gas-phase ion-pair formation e⁻ + TaMe → Ta⁺ + CH3⁻ + e⁻ by CCSD(T)//ωB97X-D3(BJ) (remark: not checked against measurements; an atom's spin-orbit lowering may be too small) → thermodynamic threshold energy at 0 K 10.03 eV